Calculated properties

Formula  Symmetry  System  Method  Result
Pd-Al compound Pd3Al  I4/mcm, No. 140  (101) surface plane, 6.7 Å film  HISS  theoretical band gap 0.00 eV
KTlCl2  R3m  -  hybrid DFT (HSE06)  theoretical band gap 4.87 eV
tantalum nickel arsenide TaNi7As2  I4/mmm, No. 139  -  vdW-DF2  density of states within about 0.4 eV of the Fermi level 0.686 states/eV per atom
lithium gold sulfide LiAuS2  C2/m, No. 12  (100) surface plane, 16.8 Å film  SCAN  electron affinity 5.46 eV